Calculated properties

cubic MgO (Fm-3m, No. 225), -2.4% isotropic strain within the (111) plane
functional: GW (G0W0@PBE)
calculated band gap: 7.54 eV
experiment: unstrained MgO (rocksalt, Fm-3m): band gap = 7.5 eV (direct)

2H-SnS<sub>2</sub> (P-3m1, No. 164)
functional: PBE+D3
calculated band gap: 1.01 eV
experiment: band gap = 2.28 eV (single crystal, p-type, halogen-free vapor transport, 5% excess sulfur)

baddeleyite-type HfO<sub>2</sub>
functional: HSE06@PBE
calculated band gap: 5.89 eV
experiment: band gap = 5.7 eV (monoclinic)

wurtzite BeO, -1.5% isotropic strain within the (0001) plane
functional: GW (G0W0@PBEsol)
calculated band gap: 10.64 eV
experiment: unstrained BeO (P63mc): band gap = 10.6 eV

trigonal GaAl<sub>2</sub>As<sub>3</sub> (P3m1, No. 156)
functional: HSE06@PBE
calculated band gap: 1.89 eV

tetragonal TiHfCO (P4/mmm, No. 123), same cell size and shape as TiHfCN
functional: PBEsol
calculated band gap: 0.00 eV

rhombohedral CdGeN<sub>2</sub> (R-3m, No. 166), same cell size and shape as ZnGeN<sub>2</sub>
functional: PBE0@PBE
calculated band gap: 3.23 eV

rhombohedral NaO<sub>3</sub>Br (R3m, No. 160)
functional: PBEsol
calculated band gap: 3.30 eV
experiment: NaO3Br (P213): optical gap = 4.85 eV (single crystal, fundamental absorption, indirect transitions, optical absorption)